Computed values

quartz-type germanium oxide, F at the O position adjacent to an interstitial H atom, charge +1, spin 1/2, about C1 symmetry, nucleus: Ge with 3 O at 1.76 to 1.94 Å, part of the defect and with the most spin; hybrid DFT (HSE06) (remark: this charge is never the stable one); nuclear quadrupole coupling constant C_Q of ⁷³Ge: -68.1 MHz; η: 0.05; integrated spin magnetization in the atom's Voronoi volume: 0.477 electrons; atomic s spin population ρ_s (PAW sphere): 0.239 electrons; spin-up minus spin-down p occupation in the atom's PAW sphere: 0.140 electrons; N_d↑ − N_d↓ in the atom's PAW sphere: 0.003 electrons